Computed values

Compound	Space group	Theory	Result
LaCu2InO4	C2/m	PBE	Hill-averaged shear modulus GH 26.08 GPa; VRH-averaged elastic modulus E 72.24 GPa; ν (Hill average) 0.385; polycrystalline longitudinal elastic wave velocity vl 4.971 km s⁻¹; isotropic aggregate VS 2.151 km s⁻¹
orthorhombic GaAl2N3	Cmc21	MACE-MPA-0 (machine-learned potential)	Hill-averaged shear modulus GH 108.1 GPa; VRH-averaged elastic modulus E 269.1 GPa; ν (Hill average) 0.244; Vickers hardness predicted by an empirical model 16.33 GPa; polycrystalline longitudinal elastic wave velocity vl 8.760 km s⁻¹; isotropic aggregate VS 5.096 km s⁻¹
triclinic Cd4ZnHgSSe5	P1	PET-OMat-S+D3(BJ) (machine-learned potential)	Hill-averaged shear modulus GH 15.40 GPa; VRH-averaged elastic modulus E 42.06 GPa; Γ-point frequency of the computational cell's topmost phonon branch 275.9 cm^-1; enthalpy of mixing ΔH_mix from the Cm end members Cd4Hg2SSe5 and Cd4Zn2SSe5 -1.813 meV per atom; ν (Hill average) 0.365; polycrystalline longitudinal elastic wave velocity vl 3.531 km s⁻¹
In4SbAs3	P-43m	PET-OMat-S (machine-learned potential)	Hill-averaged shear modulus GH 23.03 GPa; VRH-averaged elastic modulus E 59.04 GPa; enthalpy of mixing ΔH_mix from the F-43m end members InSb and InAs 13.87 meV per atom; ν (Hill average) 0.282; Vickers hardness predicted by an empirical model 3.477 GPa; polycrystalline longitudinal elastic wave velocity vl 3.769 km s⁻¹
cubic ordered Al0.75Ga0.25Sb	P-43m	PBEsol	Hill-averaged shear modulus GH 29.29 GPa; VRH-averaged elastic modulus E 74.30 GPa; enthalpy of mixing ΔH_mix from the F-43m end members GaSb and AlSb 3.158 meV per atom; ν (Hill average) 0.268; Vickers hardness predicted by an empirical model 4.423 GPa; polycrystalline longitudinal elastic wave velocity vl 4.513 km s⁻¹
tetragonal Ti4V4Mn4FeCo3	I4mm	SevenNet-0 (machine-learned potential)	Hill-averaged shear modulus GH 41.50 GPa; VRH-averaged elastic modulus E 117.4 GPa; Γ-point frequency of the computational cell's topmost phonon branch 313.9 cm^-1; enthalpy of mixing ΔH_mix from the P4mm end members TiVMnFe and TiVMnCo 8.919 meV per atom; ν (Hill average) 0.415; polycrystalline longitudinal elastic wave velocity vl 6.340 km s⁻¹
monoclinic ordered Si1.5Ge1.5N4	C2	PET-OMat-S (machine-learned potential)	Hill-averaged shear modulus GH 127.4 GPa; VRH-averaged elastic modulus E 319.2 GPa; Γ-point frequency of the computational cell's topmost phonon branch 892.9 cm^-1; enthalpy of mixing ΔH_mix from the I-43d end members Ge3N4 and Si3N4 0.800 meV per atom
monoclinic Bi4Se3SCl4	Pm	MACE-MPA-0+D3(BJ) (machine-learned potential)	Hill-averaged shear modulus GH 10.40 GPa; VRH-averaged elastic modulus E 27.57 GPa; Γ-point frequency of the computational cell's topmost phonon branch 264.6 cm^-1; ν (Hill average) 0.326; polycrystalline longitudinal elastic wave velocity vl 2.532 km s⁻¹; isotropic aggregate VS 1.288 km s⁻¹
rhombohedral GaAlNP	R3m	LDA	Hill-averaged shear modulus GH 55.14 GPa; VRH-averaged elastic modulus E 142.5 GPa; second-order elastic constant C11 182.6 GPa; second-order elastic constant C12 75.19 GPa; second-order elastic constant C13 65.65 GPa; second-order elastic constant C33 261.1 GPa
tetragonal Y6GaC2Pb	P4/mmm	PET-OMAD-S (machine-learned potential)	Hill-averaged shear modulus GH 66.34 GPa; VRH-averaged elastic modulus E 155.0 GPa; second-order elastic constant C11 180.9 GPa; second-order elastic constant C12 26.17 GPa; second-order elastic constant C13 26.41 GPa; second-order elastic constant C33 181.6 GPa
rhombohedral Zr3SnO8	R-3	r²SCAN+rVV10	Hill-averaged shear modulus GH 103.2 GPa; VRH-averaged elastic modulus E 271.5 GPa; ν (Hill average) 0.315; polycrystalline longitudinal elastic wave velocity vl 7.820 km s⁻¹; isotropic aggregate VS 4.064 km s⁻¹; elastic Debye temperature θD 599.6 K
Zn5S2Se2Te	I-4m2	PBE	Hill-averaged shear modulus GH 27.70 GPa; VRH-averaged elastic modulus E 71.72 GPa; second-order elastic constant C11 103.4 GPa; second-order elastic constant C12 26.28 GPa; second-order elastic constant C13 46.32 GPa
hexagonal Pt6Ta2Si	P-6	PET-OMAD-S (machine-learned potential)	Hill-averaged shear modulus GH 33.26 GPa; VRH-averaged elastic modulus E 95.30 GPa; second-order elastic constant C11 339.3 GPa; second-order elastic constant C12 248.9 GPa; second-order elastic constant C13 177.4 GPa; second-order elastic constant C33 279.5 GPa
monoclinic ordered Sc0.8Al0.2N	C2/m	PET-OMAD-S (machine-learned potential)	Hill-averaged shear modulus GH 156.3 GPa; VRH-averaged elastic modulus E 375.3 GPa; ν (Hill average) 0.200; polycrystalline longitudinal elastic wave velocity vl 9.809 km s⁻¹; isotropic aggregate VS 6.005 km s⁻¹; elastic Debye temperature θD 898.5 K
GeSnSi4N8	Pm	PET-OMAD-S (machine-learned potential)	Hill-averaged shear modulus GH 78.33 GPa; VRH-averaged elastic modulus E 205.2 GPa; Γ-point frequency of the computational cell's topmost phonon branch 994.0 cm^-1; enthalpy of mixing ΔH_mix from the Pm end members GeSi5N8 and GeSn5N8 90.71 meV per atom; ν (Hill average) 0.310; Vickers hardness predicted by an empirical model 11.83 GPa
tetragonal ordered K0.5Na0.5H	P4/mmm	PBEsol+D3	Hill-averaged shear modulus GH 14.09 GPa; VRH-averaged elastic modulus E 33.63 GPa; enthalpy of mixing ΔH_mix from the Fm-3m end members NaH and KH 54.00 meV per atom; ν (Hill average) 0.193; polycrystalline longitudinal elastic wave velocity vl 4.998 km s⁻¹; isotropic aggregate VS 3.083 km s⁻¹